Simulation summary

PET-OMat-S (machine-learned potential) run on PbSnSe2 (R-3m) finished: elastic constant C44 = 38.39 GPa, Poisson's ratio (Hill average) = 0.285, longitudinal speed of sound in a polycrystal = 3.321 km/s, transverse speed of sound in a polycrystal = 1.819 km/s, elastic Debye temperature = 196.8 K
DFT (PBEsol) run on Sc2InGaO6 (P-6m2) finished: formation energy = -2.6 eV/atom